PuOI (P4/nmm), sheet, number of layers: 1
functional: rev-vdW-DF2
remark: doubtful
work function: 4.50 eV

SnBa2SiGe2 (Pc)
functional: r2SCAN meta-GGA
calculated band gap: 0.00 eV

CrSb3S8 (R-3m)
functional: revTPSS
net moment: 0.15 μB/atom

CuAl2-type NiTa2, silver dopant on a nickel site, 1 out of 8
functional: SevenNet-l3i5 (machine-learned potential)
substitution energy: 2.49 eV

Cd6S4SeTe (P1), manganese dopant on a cadmium site (next to 2 S, 1 Se and 1 Te), 1 out of 12
functional: r2SCAN0
calculated widest gap near the Fermi level: 2.079 eV
calculated gap between filled and empty levels: 2.079 eV
net spin moment of the cell: 5 μB
largest spin moment on one atom: 4.525 μB

In9Ir2Sr (P6/mmm), neutral indium on the iridium site, 36-atom supercell, referenced to the pure elements
functional: r2SCAN+D3(BJ)-ATM+SOC
remark: doubtful: it includes the strain energy of another functional's geometry
defect formation energy: 2.32 eV

Ga3InTe3S (P3m1)
functional: PBE0
calculated widest gap near the Fermi level: 1.517 eV
calculated gap between filled and empty levels: 1.517 eV

RuMn4Hf5 (P4/mmm)
functional: DFT (PBEsol)
density of states within about 0.2 eV of the Fermi level: 1.011 states/eV per atom
spin polarisation near the Fermi level: -57.44 %
shear modulus (Hill average): 74.88 GPa
Young's modulus (Hill average): 196.8 GPa
elastic constant C11: 315.2 GPa
elastic constant C12: 104.5 GPa

VBa2O4 (I4/mmm)
functional: MACE-MPA-0 (machine-learned potential)
volume: 15.8 Å³/atom

La2Cu2GeSn (P-6m2)
functional: DFT (PBEsol)
bulk modulus: 79 GPa

Pd6Te5S (R32)
functional: PET-OMAD-S (machine-learned potential)
bulk modulus: 115 GPa

B3Si (Imma), bromine dopant on a boron site (site 4 of 4), 1 out of 48
functional: r2SCAN meta-GGA
remark: doubtful: the cell isn't fully relaxed
substitution energy: 7.17 eV

In3TiZr4(100) (I4/mmm), thickness t = 10.8 Å
functional: HSE03
calculated band gap: 0.00 eV

RuLaSi2(010) (P21/m), thickness t = 6.1 Å
functional: vdW-DF2
remark: doubtful: it includes the strain energy of another functional's geometry
surface energy: 1.04 J/m2

Sr2AlGeAs (P-1), Sn substituting for Ge, 1 in 6
functional: SevenNet-l3i5 (machine-learned potential)
substitution energy: -0.10 eV

L12 ZnCu3, lithium dopant on a copper site, 1 out of 24
functional: r2SCAN meta-GGA
lattice constant a: 3.633 Å
mean distance from the doped site to its 12 nearest neighbours: 2.580 Å
change in volume per atom: 0.213 %